Calculated properties

compound  space group  system  functional  result
Rb₂RuI₆  Fm-3m  -  SCAN+rVV10  net magnetization 0.22 μB per atom
HfPt8  I4/mmm  -  PET-OMat-S (machine-learned potential)  G_H 76.49 GPa; Hill Young's modulus E_H 206.4 GPa; elastic stiffness c11 354.8 GPa; elastic stiffness c12 135.9 GPa; elastic stiffness c13 195.6 GPa; elastic stiffness c33 292.7 GPa
CoPd₅  Cmmm  -  r2SCAN  D(E) averaged from about 0.2 eV below to about 0.2 eV above E_F 0.950 states/eV per atom; degree of spin polarisation around E_F -48.23 %; highest spin moment of any atom 2.316 μ_B
HfSnZnN  Cmcm  -  HSE06  D(E) averaged from about 0.2 eV below to about 0.2 eV above E_F 0.247 states/eV per atom
ScAl₂Ga₂N₅  I-4m2  biaxially strained by +1% in the (001) plane  BLYP  calculated minimum direct band gap 2.778 eV
VReSe4  Cm  at 6 GPa  r2SCAN-L  D(E) averaged from about 0.2 eV below to about 0.2 eV above E_F 0.362 states/eV per atom
RbK₄CuSb₂  R-3m  -  PBEsol  ΔH_f -0.35 eV per atom
ZrHfCu  I4mm  -  PBEsol  D(E) averaged from about 0.2 eV below to about 0.2 eV above E_F 0.549 states/eV per atom; Fermi-surface average of v_F 3.966 10⁵ m/s; relative energy vs. the P4/nmm polymorph -2.94 meV/atom